DFT results

| Crystal | Space group | Theory | Result |
|---|---|---|---|
| B4HfSc | P6/mmm, no. 191 | r2SCAN meta-GGA | elastic modulus c11 576 GPa; elastic modulus c12 49.4 GPa; elastic modulus c13 86.9 GPa; elastic modulus c33 425 GPa; elastic modulus c44 227 GPa |
| Ge4InNi2Y4 | C2/m, no. 12 | r2SCAN meta-GGA | elastic modulus c11 173 GPa; elastic modulus c12 68.8 GPa; elastic modulus c13 37.2 GPa; elastic modulus c22 175 GPa; elastic modulus c23 58.6 GPa; elastic modulus c33 178 GPa |
| O6SSb2 | P21212, no. 18 | r2SCAN+rVV10 | elastic modulus c11 70.6 GPa; elastic modulus c12 17.4 GPa; elastic modulus c13 10.8 GPa; elastic modulus c22 74.9 GPa; elastic modulus c23 18.7 GPa; elastic modulus c33 36.6 GPa |
| TiRhCu2 | I4/mmm | r2SCAN meta-GGA | elastic modulus c11 254 GPa; elastic modulus c12 184 GPa; elastic modulus c13 142 GPa; elastic modulus c33 254 GPa; elastic modulus c44 108 GPa; elastic modulus c66 35.3 GPa |
| α-titanium nitride iodide | Pmmn, no. 59 | r2SCAN+rVV10 | elastic modulus c44 12.5 GPa; elastic modulus c55 15.1 GPa; elastic modulus c66 78.2 GPa |
| C6H3F3 | C2/c, no. 15 | r2SCAN+rVV10 | elastic modulus c11 18.5 GPa; elastic modulus c12 15.9 GPa; elastic modulus c13 6.5 GPa; elastic modulus c22 24.1 GPa; elastic modulus c23 1.3 GPa; elastic modulus c33 18.4 GPa |
| EuZnGe | P63/mmc | r2SCAN meta-GGA | elastic modulus c11 143 GPa; elastic modulus c12 27.1 GPa; elastic modulus c13 30.5 GPa; elastic modulus c33 68.5 GPa; elastic modulus c44 42.5 GPa |
| Ir2LaZr2 | I4/mmm, no. 139 | r2SCAN meta-GGA | elastic modulus c11 187 GPa; elastic modulus c12 106 GPa; elastic modulus c13 106 GPa; elastic modulus c33 176 GPa; elastic modulus c44 20.9 GPa; elastic modulus c66 52.0 GPa |
| CuSbTe | Pnma, no. 62 | r2SCAN+rVV10 | elastic modulus c11 95.6 GPa; elastic modulus c12 29.0 GPa; elastic modulus c13 42.0 GPa; elastic modulus c22 89.2 GPa; elastic modulus c23 46.3 GPa; elastic modulus c33 74.2 GPa |
| Y2GeS | I41/amd | r2SCAN meta-GGA | elastic modulus c11 192 GPa; elastic modulus c12 25.3 GPa; elastic modulus c13 24.5 GPa; elastic modulus c33 177 GPa; elastic modulus c44 40.7 GPa; elastic modulus c66 45.9 GPa |
| BaIr2Si9 | C2/c, no. 15 | r2SCAN meta-GGA | elastic modulus c46 -7.0 GPa |
| BaPtSnZn2 | I4mm, no. 107 | r2SCAN meta-GGA | elastic modulus c11 114 GPa; elastic modulus c12 26.0 GPa; elastic modulus c13 59.2 GPa; elastic modulus c33 99.7 GPa; elastic modulus c44 25.7 GPa; elastic modulus c66 12.9 GPa |